Calculated properties

When an isolated sheet of WTe2 is calculated with RPBE, the electron affinity is 3.33 eV. When the (101) surface of CuBi2 (I4/mcm) (4.4 Å film) is calculated with LDA, the work function is 4.05 eV. We ran WC on a t-HfO2(1 0 0) slab (7.2 Å film) and found that its ionization energy is 5.80 eV. When a Ta atom occupying a Ti lattice site (site 3 of 3) in VTi3Si4 (#47) (1 in 12) is calculated with r²SCAN, the density of states within about 0.4 eV of the Fermi level is 0.573 states/eV per atom.